First-principles data

At the HSEsol+SOC level, a (001) film of PtY2Si (approximately 7 Å thick, indexed in the ordered unit cell, with Sc on the outermost Y sites) shows a work function Φ of 3.23 eV.
At the PBEsol level, a neutral carbon interstitial defect (C_i) in tetragonal AlZnTi2 (space group P4/mmm) (32-atom supercell, elemental reference states) shows a formation enthalpy of -0.66 eV.
At the PBEsol level, a sulfur-on-bromine substitution (SBr) (4-fold site) in orthorhombic Cu2RbBr3 (space group Cmcm) (1/12 substitution) shows a ΔE_sub of 0.38 eV.
At the r2SCAN level, the (010) surface of La3Ru2Cu4 (space group C2/m) (8.4 Å film) shows a surface energy of 1.03 J/m^2.
According to r2SCAN, a (010) film of BiRh6Mg5 (around 13 Å thick, {110} surface in the parent cubic setting, substitutional Zn on the outermost Mg sites) has a work function Φ of 4.65 eV.
At the HSE06 level, BaAlSnH (space group P3m1) shows a calculated largest Eg near the Fermi energy of 1.088 eV and a calculated energy gap between occupied and unoccupied states of 1.088 eV.
At the PBEsol level, a platinum-on-palladium substitution (PtPd) (next to 4 Ag, 2 Nb and 6 Pd) in tetragonal Ag2Pd5Nb (space group I4/mmm) (1/20 substitution) (remark: doubtful: it relaxed to a cell whose proportions differ from the given one's by over 8%) shows a ΔE_sub of -0.16 eV.
At the HSE06 level, the (001) facet of orthorhombic trinickel phosphide (space group Cmcm) (thickness t = 16.4 Å) (remark: doubtful: it includes the strain energy of another functional's geometry) shows a surface energy of 2.00 J/m^2.
According to LDA, a rubidium-on-strontium substitution (RbSr) in tetragonal perovskite strontium hafnate (1/8 substitution) (remark: doubtful) has a total spin magnetic moment of the cell of 0.024 Bohr magnetons and a maximum local spin moment of 0.002 Bohr magnetons.
At the HISS+SOC level, the (010) facet of orthorhombic ordered Cd0.2Zn0.8S0.6Te0.4 (space group Imm2) (thickness t = 4.1 Å) shows a calculated band gap of 2.57 eV.
At the PBEsol level, the (10-10) surface of Sc3Au2CuZn3 (space group P-62m) (6.1 Å film) shows a D(E) averaged from about 0.2 eV below to about 0.2 eV above EF of 0.938 states/eV per atom.
According to PBEsol, the (11-20) facet of rhombohedral copper chromium disulfide (space group R3m) (thickness t = 3.5 Å) has a work function Φ of 4.84 eV.
According to LDA, ZrTeSe4 (space group P2/m) (remark: doubtful) has a me* of 0.19 m0.
At the TM level, tetragonal ordered Mo0.5W0.5Fe2Pt3 (space group I4/mmm) shows a total magnetic moment per atom of 1.14 μB/atom.
At the SOGGA level, Pd substituting for Ag in ScAgGa (space group P-6m2) (25% Pd) shows a D(E) averaged from about 0.4 eV below to about 0.4 eV above EF of 0.626 states/eV per atom.
At the HSE06 level, the (010) facet of monoclinic GaCdAgTe3 (space group Cm) (thickness t = 6.7 Å) shows a calculated band gap of 1.91 eV.